Task: estimate the r2SCAN+rVV10 result for the etch step (*Ge)2(*GeCl)SiCl + Cl2(g) → (*Ge)(*GeCl)SiCl2 + *GeCl (Cl2 breaking the Si-Ge back bond) on chlorine-passivated Si0.5Ge0.5(100)-2×1 surface with a single Cl bonded to every dimer atom (1.22 nm² slab cell, reaction at the Si with starting bonds of 2.04 Å to Cl and 2.38, 2.39 and 2.46 Å to Ge, of which the 2.39 Å one is cleaved) (remark: one random arrangement of the alloy).
Answer: zero-point correction to the reaction energy (from the separated reactants to the product) 0.04 eV